Within r2SCAN meta-GGA, LiMn3Ge2Te6 [R-3m, #166] is found to have a max. atomic moment of 4.36 Bohr magnetons, a magnetization of 0.16 T, an absolute DOS spin polarization at EF of 53 % and an energy change from FM to the most stable non-FM ordering of -53 meV per magnetic atom.

Within r2SCAN meta-GGA, TlCu2Se2 [I4/mmm, #139] is found to have a K0 of 42 GPa.

In3GeO6 [Ia-3] was studied in r2SCAN+rVV10, where its lowest plasma energy ħω_p over all polarisations equals 3.16 eV, its ωp,mid/ωp,max (principal values) equals 1, its solar absorptivity of a planar surface equals 61 %, its visible light transmittance of a film 10 nm thick equals 95 %, its plasmonic figure of merit −ε′/ε″ at 633 nm equals 0.00 and its R at 633 nm equals 2 %.

Mg3VS4 [P6_3/mmc, #194] was studied in HSE06 hybrid DFT, where its computed lowest direct bandgap equals 2.86 eV.

Sc4SbI5 [C2/m, #12] was studied in DFT (PBEsol), where its shear modulus of elasticity equals 19 GPa and its Young's modulus (Y) equals 46 GPa.

lithium niobite (LiNbO2) was studied in r2SCAN with independent particles and HSE06's gap, where absorption reaches 1 per μm, where its optical absorption edge taken at α = 1 μm⁻¹ equals 2.41 eV.

La12Cu6O25 [C2, #5] was studied in r2SCAN+U, where its atomic volume equals 13.4 A^3/atom.

Within r2SCAN meta-GGA, the (331) surface of Li2MgAg [Fm-3m] is found to have a specific surface energy of 0.73 J m-2.

The (010) face of BaAu [Cmcm, #63] was studied in r2SCAN meta-GGA, where its work function equals 2.12 eV.

Within r2SCAN meta-GGA, the (20-1) face of CdV4O11 [C2/m, #12] is found to have a specific surface energy of 0.37 J m-2.

Within r2SCAN meta-GGA, MgNb2O4 [P6_3/mmc, #194] is found to have a static dielectric constant ε0 of 10.8.

KTe2O6 [R-3m, #166] was studied in r2SCAN meta-GGA, where its K0 equals 105 GPa.

Within r2SCAN meta-GGA, the (01-12) face of LiAuGe2Cl6 [R-3, #148] is found to have a specific surface energy of 0.04 J m-2.

Within r2SCAN meta-GGA, Li3Mg2Si5 [P4/mmm] is found to have a photon-energy span of the hyperbolic band of 0.57 eV, a chroma C* of 4, a perceptual lightness L* of 81, a color coordinate a* of -4, a b* component in CIE L*a*b* color space of 1 and a lowest plasma energy ħω_p over all polarisations of 4.62 eV.

Within r2SCAN meta-GGA, the (104) face of Ir4Ga3Al [P4/mmm, #123] is found to have a work function of 5.07 eV.

BiInSnGeTe6 [R3, #146] (temperature: 900, bands: hse06, carriers: electrons, doping: 19) was studied in perturbation theory (r2SCAN), where its high-frequency dielectric constant ε∞ used in the AMSET calculation equals 13.7.